Simulation summary

r²SCAN on HSE06 geometries predicts that Hg on Sn's site in rutile SnO2 in P42/mnm (charge -1, spin 1/2, about C2h symmetry, nucleus: Sn with 6 O at 1.97 to 2.08 Å, 3.22 Å from the atom with the most spin, mean of 2 alike) (remark: the isotropic part lacks core polarization) has an a_iso(¹¹⁹Sn) of 67.6 MHz and an axial component b of the tin-119 hyperfine tensor (A∥ = A_iso + 2b) of -0.73 MHz.